According to SOGGA, Ta₄AuSiC₂(112̄0) (space group P6̄m2) (7.9-Å-thick slab) (remark: doubtful: it includes the strain energy of another functional's geometry) has a surface energy σ of 2.94 J/m².
At the optPBE-vdW level, Co₂Cu₅(112̄0) (space group R3̄m) (6.2-Å-thick slab) (remark: doubtful: it includes the strain energy of another functional's geometry) shows a surface energy σ of 1.85 J/m².
According to DFT-PBEsol, a neutral Ag vacancy (next to 2 Ag, 2 Au and 8 Pd) in Pd4Au2Ag (space group P1) (28-atom cell) has a density of states within about 0.4 eV of the Fermi energy of 1.132 states/eV per atom.
According to DFT-r2SCAN, LaNi2SbC (space group Cmcm) has a bulk elastic modulus of 106 GPa.
According to rVV10, an isolated sheet of ZrBrCl (space group P2₁/m) (number of layers: 2) has an energy of cleavage of 0.32 J/m².
At the DFT-r2SCAN level, La₈P₄Se₂S (space group C2/m) shows a D_calc of 5.391 g/cc, a mean nearest-neighbour distance of 2.982 angstrom, a lattice parameter a of 12.04 angstrom, a unit-cell parameter b of 12.07 angstrom, a cell parameter along the c axis of 8.528 angstrom and a lattice angle β of the conventional cell of 134.9 degrees.
At the DFT-PBEsol level, Cs₂UI₆ (space group Fm3̄m) shows a largest on-site spin moment of 2.048 Bohr magnetons.
According to DFT-PBEsol, a substitutional nitrogen impurity at the oxygen site in Ca₆Mg₂O (space group Fm3̄m) (1 out of 4) has a substitutional energy of 2.91 eV.
At the MACE-MPA-0 (machine-learned potential) level, a substitutional ruthenium impurity at the rhodium site (site 2 of 3) in Sr₂MgRh₄As₃ (space group C222) (1 out of 12) shows a substitutional energy of 0.34 eV.
According to DFT (LDA), a neutral vacancy on the aluminum sublattice (12-fold site) in FeAl₂ (space group Fd3̄m) (24 atoms/cell) has a density of states within about 0.4 eV of the Fermi energy of 0.717 states/eV per atom.
At the r2SCAN+D3(BJ) level, an isolated sheet of Bi₃InSb₂Te₉ (space group Cm) (1 layer thick) shows an E_f of -0.18 eV/atom.
At the DFT-HSE06 level, TlInCdGeSe₄ (space group I222) shows a volume per atom of 27.9 Å³/atom.
According to DFT-PBEsol, Ni substituting for Cr in CrGa2AlO6 (space group R3) (1 in 4) has a M_tot per cell of 10 Bohr magnetons and a largest on-site spin moment of 2.327 Bohr magnetons.
At the vdW-DF-C09 level, YGa₃Al₂(112̄0) (space group P3̄m1) (4.5-Å-thick slab) (remark: doubtful) shows a density of states within about 0.2 eV of the Fermi energy of 0.641 states/eV per atom.
According to optB88-vdW, neutral bromine on the chlorine site in a sheet of AgBrCl (36-atom cell, chemical potentials of the pure elements) (remark: doubtful: it includes the strain energy of another functional's geometry) has a formation energy of 0.06 eV.
At the DFT-PBEsol level, the (10-10) surface of CoNi2Zn (space group R-3m) (4.3 Å film) shows a density of states within about 0.2 eV of the Fermi energy of 1.226 states/eV per atom, a degree of spin polarisation around E_F of -61.79 % and a largest on-site spin moment of 1.901 Bohr magnetons.
At the rVV10 level, TiCr₂Te₅S (space group Cm) shows a mean Te–neighbor distance (3 nearest neighbors) of 2.756 angstrom and a mean S–neighbor distance (3 nearest neighbors) of 2.396 angstrom.
According to MACE-MPA-0 (machine-learned potential), UCuC2 (space group P4/nmm) has a volume per atom of 11.6 Å³/atom.
At the DFT-PBEsol level, NiCuSb₂(112̄0) (space group P3̄m1) (6.1-Å-thick slab) shows a surface energy σ of 1.04 J/m².
According to DFT (LDA), a neutral Sc interstitial in ScGaAlN3 (space group Cmc21) (24-atom cell) (remark: doubtful) has a M_tot per cell of 0.000 Bohr magnetons and a largest on-site spin moment of 0.000 Bohr magnetons.
According to DFT-HSE06, a film with its surfaces parallel to the (110) planes of Ir₂ZnAl (~13 Å thick) (remark: doubtful) has a density of states within about 0.2 eV of the Fermi energy of 0.305 states/eV per atom.
According to DFT-r2SCAN, a substitutional indium impurity at the tin site in chalcopyrite CdSnAs₂ (1 out of 8) has an average bond length at the dopant site (4 nearest neighbors) of 2.631 angstrom.
According to MS1, C substituting for B in NiB (space group Cmcm) (8.33% C) has a density of states within about 0.4 eV of the Fermi energy of 0.327 states/eV per atom.
At the DFT-HSE06 level, Cr₂Al₃(110) (space group P4₁32) (9.1-Å-thick slab) shows an E_vac − E_F of 4.23 eV.